First-principles data

When Fe dissolved in nickel disilicide (Fm-3m) (rich limits from the elemental reference phases or the onset of spontaneous vacancy formation, neglecting secondary compound phases) is calculated with r2SCAN (remark: not checked against measurements), the equilibrium activation energy for diffusion by the interstitial mechanism, relative to its most stable site (Ni-rich limit) is 5.23 eV and the equilibrium activation energy for diffusion by the interstitial mechanism, relative to its most stable site (Si-rich limit) is 5.57 eV.

We ran RPBE on r²SCAN geometries on Li dissolved in molybdenum monocarbide (P-6m2) (rich limits from the elemental reference phases or the onset of spontaneous vacancy formation, neglecting secondary compound phases) (remark: not checked against measurements) and found that its equilibrium activation energy for diffusion by the interstitial mechanism, relative to its most stable site (Mo-rich limit) is 3.51 eV and its equilibrium activation energy for diffusion by the interstitial mechanism, relative to its most stable site (C-rich limit) is 3.51 eV.

When In dissolved in molybdenum disilicide (I4/mmm) (rich limits from the elemental reference phases or the onset of spontaneous vacancy formation, neglecting secondary compound phases) is calculated with RPBE on r²SCAN geometries (remark: not checked against measurements; may not be converged with the cell's size; a lower, disordered structure isn't counted; this route is in doubt), the equilibrium activation energy for diffusion by the interstitial mechanism, relative to its most stable site (Mo-rich limit) is 7.40 eV and the equilibrium activation energy for diffusion by the interstitial mechanism, relative to its most stable site (Si-rich limit) is 6.71 eV.

We ran PBEsol on r²SCAN geometries on dissolved Sn in RuSi (Pm-3m) (rich limits set by the pure elements or spontaneous vacancies, ignoring other compounds) (remark: not checked against measurements) and found that its equilibrium activation energy for diffusion by the interstitial mechanism, relative to its most stable site (Ru-rich limit) is 9.83 eV and its equilibrium activation energy for diffusion by the interstitial mechanism, relative to its most stable site (Si-rich limit) is 8.91 eV.